First-principles data

* gaseous CoI2, name: cobalt diiodide: r2SCAN-D4//ωB97X-D3(BJ) (remark: not checked against measurements) IE_v 8.84 eV, adiabatic electron affinity (AEA) 2.75 eV
* gaseous TiCl4(NH3), name: amminetetrachlorotitanium: PBE0-D3(BJ)//ωB97X-D3(BJ) (remark: not checked against measurements) IE_v 10.54 eV, adiabatic ionisation potential (AIP) 9.69 eV, vertical first electron affinity 2.06 eV, adiabatic electron affinity (AEA) 2.58 eV, first VDE of the corresponding monoanion 2.98 eV
* gaseous AlCl2(NEtMe), name: dichloro(ethylmethylamido)aluminium: B2GP-PLYP-D3(BJ)//ωB97X-D3(BJ) IE_v 8.78 eV
* gaseous P(SiH3), name: (silyl)phosphorus: ωB97M-V//ωB97X-D3(BJ) (remark: not checked against measurements) IE_v 9.49 eV, AIE (cation rearranges) 7.89 eV, vertical first electron affinity 1.47 eV, adiabatic electron affinity (AEA) 1.65 eV, first VDE of the corresponding monoanion 1.77 eV
* gaseous SnMe(NMe2)2, name: bis(dimethylamido)(methyl)tin: B2GP-PLYP-D3(BJ)//ωB97X-D3(BJ) (remark: not checked against measurements) IE_v 6.74 eV, adiabatic ionisation potential (AIP) 5.98 eV, vertical first electron affinity 1.25 eV, adiabatic electron affinity (AEA) 1.94 eV, first VDE of the corresponding monoanion 2.56 eV
* gaseous TiCl3, name: titanium trichloride: B2GP-PLYP-D3(BJ)//ωB97X-D3(BJ) IE_v 8.96 eV
* gaseous WClBr, name: bromochlorotungsten: CCSD(T)//ωB97X-D3(BJ) (remark: not checked against measurements; a ground state's spin is unsure) IE_v 8.11 eV, adiabatic ionisation potential (AIP) 7.91 eV, vertical first electron affinity 1.86 eV
* gaseous Fe(CO)4(NH3), name: amminetetracarbonyliron: ωB97M-V//ωB97X-D3(BJ) (remark: not checked against measurements; the double hybrid and the other functionals disagree) IE_v 7.30 eV, adiabatic EA (anion relaxes to weakly associated fragments) 1.25 eV
* gaseous Mn(OH), name: hydroxomanganese: ωB97M-V//ωB97X-D3(BJ) (remark: not checked against measurements) IE_v 7.49 eV, adiabatic ionisation potential (AIP) 7.36 eV, vertical first electron affinity 1.01 eV, adiabatic electron affinity (AEA) 1.11 eV, first VDE of the corresponding monoanion 1.18 eV
* gaseous TaO2H, name: hydridodioxotantalum: ωB97M-V//ωB97X-D3(BJ) (remark: not checked against measurements) IE_v 10.64 eV, AIE (cation rearranges) 7.87 eV, vertical first electron affinity 2.09 eV, adiabatic electron affinity (AEA) 2.23 eV, first VDE of the corresponding monoanion 2.44 eV
* gaseous NbF2Cl, name: chlorodifluoroniobium: r2SCAN-D4//ωB97X-D3(BJ) (remark: not checked against measurements) IE_v 8.43 eV, adiabatic ionisation potential (AIP) 8.18 eV, vertical first electron affinity 1.00 eV
* gaseous SiF4(PMe3), name: tetrafluoro(trimethylphosphine)silicon: ωB97M-V//ωB97X-D3(BJ) (remark: not checked against measurements) IE_v 9.96 eV, adiabatic ionization energy (cation is a weakly bound complex of fragments) 7.86 eV
* gaseous HfCpCl3, name: trichloro(cyclopentadienyl)hafnium: r2SCAN-D4//ωB97X-D3(BJ) (remark: not checked against measurements) IE_v 9.39 eV, adiabatic ionisation potential (AIP) 9.06 eV, vertical first electron affinity 0.34 eV, adiabatic electron affinity (AEA) 0.71 eV, first VDE of the corresponding monoanion 1.15 eV
* gaseous SiBr4, name: silicon tetrabromide: CCSD(T)//ωB97X-D3(BJ) IE_v 10.81 eV, adiabatic ionisation potential (AIP) 10.40 eV
* gaseous NBr3, name: nitrogen tribromide: r2SCAN-D4//ωB97X-D3(BJ) (remark: this method's mean absolute error is over its lab check's limit) IE_v 9.47 eV
* gaseous Ta(NtBu)Cl, name: (tert-butylimido)chlorotantalum: r2SCAN-D4//ωB97X-D3(BJ) (remark: not checked against measurements) IE_v 7.00 eV, adiabatic ionisation potential (AIP) 6.77 eV, vertical first electron affinity 1.31 eV, adiabatic electron affinity (AEA) 1.46 eV, first VDE of the corresponding monoanion 1.74 eV
* gaseous SnCl3(OH), name: trichloro(hydroxo)tin: PBE0-D3(BJ)//ωB97X-D3(BJ) (remark: not checked against measurements) IE_v 11.52 eV, adiabatic ionisation potential (AIP) 10.88 eV, vertical first electron affinity 1.06 eV, adiabatic electron affinity (AEA) 2.29 eV, first VDE of the corresponding monoanion 3.64 eV
* gaseous TaCl4(NSi2H6), name: tetrachloro(disilylamido)tantalum: B2GP-PLYP-D3(BJ)//ωB97X-D3(BJ) (remark: not checked against measurements) IE_v 10.51 eV, adiabatic ionisation potential (AIP) 9.36 eV, vertical first electron affinity 1.85 eV, adiabatic electron affinity (AEA) 2.16 eV, first VDE of the corresponding monoanion 2.49 eV
* gaseous RuI(CO)2, name: dicarbonyliodoruthenium: r2SCAN-D4//ωB97X-D3(BJ) (remark: not checked against measurements) IE_v 8.74 eV, adiabatic ionisation potential (AIP) 8.41 eV, adiabatic electron affinity (AEA) 2.76 eV
* gaseous SnCl3(NEt2), name: trichloro(diethylamido)tin: ωB97M-V//ωB97X-D3(BJ) (remark: not checked against measurements) IE_v 8.79 eV, vertical first electron affinity 0.41 eV, adiabatic electron affinity (AEA) 1.89 eV, first VDE of the corresponding monoanion 3.23 eV
* gaseous POI, name: iodooxophosphorus: B2GP-PLYP-D3(BJ)//ωB97X-D3(BJ) (remark: not checked against measurements) IE_v 10.03 eV, adiabatic ionisation potential (AIP) 9.59 eV, vertical first electron affinity 1.36 eV, adiabatic electron affinity (AEA) 1.73 eV, first VDE of the corresponding monoanion 1.88 eV
* gaseous Nb(SH)3, name: tris(sulfanyl)niobium: r2SCAN-D4//ωB97X-D3(BJ) (remark: not checked against measurements; the neutral has a lower form) IE_v 7.70 eV, adiabatic ionisation potential (AIP) 7.27 eV, vertical first electron affinity 1.22 eV, adiabatic electron affinity (anion optimises to a rearranged structure) 3.10 eV
* gaseous PO(OMe), name: methoxooxophosphorus: PBE0-D3(BJ)//ωB97X-D3(BJ) (remark: not checked against measurements) IE_v 10.68 eV, adiabatic ionisation potential (AIP) 10.34 eV, adiabatic electron affinity (AEA) 0.39 eV, first VDE of the corresponding monoanion 0.84 eV
* gaseous HfF3Cl, name: chlorotrifluorohafnium: PBE0-D3(BJ)//ωB97X-D3(BJ) (remark: not checked against measurements) IE_v 12.55 eV, adiabatic ionisation potential (AIP) 12.02 eV, adiabatic electron affinity (AEA) 0.63 eV, first VDE of the corresponding monoanion 2.30 eV